Simulation summary

r2SCAN meta-GGA gives RhIr (#166) a L* of 91, a CIELAB a* of -2, a CIE b* of 2 and a C*$_{ab}$ of 2. r2SCAN meta-GGA predicts that SrSnSi (C2/m) has a L* of 76, a CIELAB a* of -1, a CIE b* of 0.00 and a C*$_{ab}$ of 1. r2SCAN meta-GGA predicts that SrAg$_{2}$Au (#63) has a L* of 83, a CIELAB a* of 3, a CIE b* of -2 and a C*$_{ab}$ of 3. r2SCAN meta-GGA gives TmMgSn (#139) a L* of 74, a CIELAB a* of -4, a CIE b* of 2 and a C*$_{ab}$ of 4. r2SCAN meta-GGA gives SrMg4Sn2 (P42/mnm) a L* of 82, a CIELAB a* of -3, a CIE b* of -1 and a C*$_{ab}$ of 3. r2SCAN meta-GGA gives LiY$_{4}$Se$_{5}$ (#87) a L* of 49, a CIELAB a* of 40, a CIE b* of 26 and a C*$_{ab}$ of 48. r2SCAN meta-GGA gives YGa$_{4}$ (#11) a L* of 81, a CIELAB a* of 1, a CIE b* of -2 and a C*$_{ab}$ of 2. r2SCAN meta-GGA predicts that CaSc$_{5}$Pd$_{6}$ (#65) has a L* of 73, a CIELAB a* of 8, a CIE b* of 17 and a C*$_{ab}$ of 19. r2SCAN meta-GGA gives Mg$_{4}$RhPdSi$_{2}$ (#187) a L* of 76, a CIELAB a* of 2, a CIE b* of 2 and a C*$_{ab}$ of 3. r2SCAN meta-GGA gives Y$_{2}$Ru$_{2}$Zn$_{2}$C (#12) a L* of 78, a CIELAB a* of -1, a CIE b* of 0.00 and a C*$_{ab}$ of 1. r2SCAN meta-GGA gives Y2Cu3Al (P63/mmc) a L* of 81, a CIELAB a* of 2, a CIE b* of -1 and a C*$_{ab}$ of 2. r2SCAN meta-GGA gives HfIr$_{3}$ (#221) a L* of 75, a CIELAB a* of 2, a CIE b* of 3 and a C*$_{ab}$ of 4. r2SCAN meta-GGA predicts that Sc$_{3}$TiN$_{4}$ (#65) has a L* of 53, a CIELAB a* of -11, a CIE b* of -11 and a C*$_{ab}$ of 15. r2SCAN+rVV10 gives Zr3SbS8 (R-3m) a L* of 65, a CIELAB a* of -4, a CIE b* of 3 and a C*$_{ab}$ of 5. r2SCAN meta-GGA gives Ti$_{3}$WRh$_{2}$ (#123) a L* of 79, a CIELAB a* of 0.00, a CIE b* of 6 and a C*$_{ab}$ of 6. r2SCAN meta-GGA gives V$_{4}$W$_{5}$Cr (#123) a L* of 80, a CIELAB a* of 0.00, a CIE b* of 1 and a C*$_{ab}$ of 1. r2SCAN meta-GGA gives Cu6TiGeS8 (F-43m) a L* of 60, a CIELAB a* of 0.00, a CIE b* of -9 and a C*$_{ab}$ of 9. r2SCAN meta-GGA gives BaCu$_{3}$ (#59) a L* of 80, a CIELAB a* of 4, a CIE b* of 9 and a C*$_{ab}$ of 10. r2SCAN meta-GGA predicts that Pt$_{2}$Sb (#12) has a L* of 82, a CIELAB a* of 0.00, a CIE b* of 4 and a C*$_{ab}$ of 4. r2SCAN meta-GGA gives RbPdH$_{3}$ (#194) a L* of 69, a CIELAB a* of 0.00, a CIE b* of 0.00 and a C*$_{ab}$ of 0.00. r2SCAN meta-GGA gives TiCo2Au (P4/mmm) a L* of 85, a CIELAB a* of 0.00, a CIE b* of 1 and a C*$_{ab}$ of 1. r2SCAN meta-GGA predicts that Sr6Ag2Al (Fmmm) has a L* of 86, a CIELAB a* of -5, a CIE b* of 26 and a C*$_{ab}$ of 26. r2SCAN meta-GGA gives Ti$_{6}$AlGe (#187) a L* of 80, a CIELAB a* of -1, a CIE b* of 4 and a C*$_{ab}$ of 4. r2SCAN meta-GGA predicts that YZr$_{2}$Cu (#71) has a L* of 79, a CIELAB a* of -1, a CIE b* of 0.00 and a C*$_{ab}$ of 1.